DFT results

Formula, Space group, System, Functional, CBM depth below vacuum [eV]
(0 1 0) In3AsSb2 surface, "Imm2, #44", 20.3 Å thin film, PBEsol, 4.46